DFT results

| crystal | space group | case | theory | remark | result |
|---|---|---|---|---|---|
| Ge1 S1 Y2 | No. 122 | - | DFT-HSE06 | - | formation enthalpy -1.1 eV/atom |
| Ge1 W1 | No. 129 | - | vdW-DF3-opt2 | without LO-TO splitting | highest optical phonon frequency at Γ 224 1/cm |
| Ba1 O6 Os1 Ru1 | No. 149 | - | PBEsol+SOC | - | average DOS within approximately ±0.2 eV of the Fermi level 0.541 states/eV per atom; largest atomic spin magnetic moment 0.000 μB |
| As1 Ir1 La1 O1 | No. 129 | - | mBEEF | - | volume per atom 18 Å3/atom |
| Pd7 Zn1 | No. 225 | - | DFT-r2SCAN | - | resistivity ρ at 300 K 11 μΩ cm |
| Ta3WAs4 | C2 | - | PET-OMAD-S (machine-learned potential) | without LO-TO splitting | highest optical phonon frequency at Γ 284 1/cm |
| Ba1 C1 Cs1 F1 O3 | No. 187 | - | mBJ | - | m_e* 1.05 mₑ |
| Al5 As4 Sb1 | No. 82 | uniaxial strain ∥ [001]: +0.8% | DFT-r2SCAN | - | strain energy per atom 0.369 meV per atom; uniaxial stress σ (positive in tension) 0.622 GPa |
| LaNiGe | P4/nmm | - | DFT-HSE06 | - | volume per atom 21 Å3/atom |
| As1 Be1 Na1 | No. 187 | - | DFT-PBEsol | - | minimum optical phonon frequency ω_min at the Γ point (imaginary modes negative) 129.8 1/cm |
| Cd1 Pb2 S2 Se1 | No. 139 | - | PET-MAD-S 1.6 (machine-learned potential) | - | G_VRH 21.20 GPa; E_Hill 56.32 GPa; elastic modulus C11 87.10 GPa; elastic modulus C12 49.79 GPa; elastic modulus C13 25.99 GPa; elastic modulus C33 114.9 GPa |
| C5 Mo1 Si3 W1 | No. 160 | - | HSE12s | - | calculated bandgap 0.0 eV |
| TaNbSn | I4mm | - | DFT-r2SCAN | - | bulk resistivity × MFP, basal plane 19.28 10⁻¹⁶ Ω m²; ρλ along the c-axis 15.72 10⁻¹⁶ Ω m² |
| Hf1 N2 Zn1 | No. 122 | - | GLLB-SC | - | m_e* 0.48 mₑ |
| Ru2GeGa | P4/mmm | - | optB86b-vdW | - | average DOS within approximately ±0.2 eV of the Fermi level 0.581 states/eV per atom; Fermi-surface average of v_F 4.648 10⁵ m/s |
| Ca1 Se3 Sn2 | No. 164 | - | TASK | - | hole conductivity effective mass (directional harmonic mean) 0.173 mₑ |
| Ga3 Ir2 Ni1 Ti3 | No. 189 | - | DFT-r2SCAN | - | average DOS within approximately ±0.2 eV of the Fermi level 0.216 states/eV per atom |
| CaPbHf2O6 | Imm2 | - | SG4 | - | calculated E_g (direct) 3.459 eV |
| Al1 Au3 Ga2 Se6 | No. 12 | - | PET-OMat-S (machine-learned potential) | - | formation enthalpy -0.4 eV/atom |
| As1 Br6 K1 Li2 | No. 148 | - | DFT (LDA) | - | m_e* 1.14 mₑ |
| Ba2V3O9 | P21 | +2.25% uniaxial strain along [001] | DFT-r2SCAN | - | magnetization M 0.1 μB per atom |
| Br2 Ca1 F4 Sb1 Tl1 | No. 5 | - | PET-MAD-S 1.6 (machine-learned potential) | without LO-TO splitting | highest optical phonon frequency at Γ 387 1/cm |
| Cd1 Mg1 Se4 Zn2 | No. 156 | - | r2SCAN+D3(BJ) | - | m_e* 0.14 mₑ |
| InB2P2Sb | P3m1 | - | r2SCAN+D4 | doubtful: it includes the strain energy of another functional's geometry | formation enthalpy 0.2 eV/atom |